Simulation summary

r²SCAN+rVV10 gives Be(NO3)2·4H2O (I-42d) a shear modulus G of 9.4 GPa, a Young's modulus of 25.2 GPa, a transverse contraction ratio of 0.34, a crystallographic density D_x of 1.70 g/cm³, a bulk modulus −V(∂P/∂V) of 24.5 GPa and a universal elastic anisotropy (A_U) of 0.75. When Be(NO3)2·4H2O (I-42d) is measured, the density is 1.59 g/cm³ (single crystal, measured density).
r²SCAN predicts that HgB4O7 (Pmn21) has a shear modulus G of 89.0 GPa, a Young's modulus of 221 GPa, a transverse contraction ratio of 0.24, a crystallographic density D_x of 6.01 g/cm³, a bulk modulus −V(∂P/∂V) of 143 GPa and a universal elastic anisotropy (A_U) of 1.1.
r²SCAN gives NdPd2O4 (I41/a) a shear modulus G of 47.0 GPa, a Young's modulus of 129 GPa, a transverse contraction ratio of 0.37, a crystallographic density D_x of 7.96 g/cm³, a bulk modulus −V(∂P/∂V) of 157 GPa and a universal elastic anisotropy (A_U) of 3.2.
r²SCAN gives Ca2MgAg5 (I4/mmm, no. 139) a shear modulus G of 22.0 GPa, a Young's modulus of 58.5 GPa, a transverse contraction ratio of 0.33, a crystallographic density D_x of 6.31 g/cm³, a bulk modulus −V(∂P/∂V) of 56.3 GPa and a universal elastic anisotropy (A_U) of 3.0.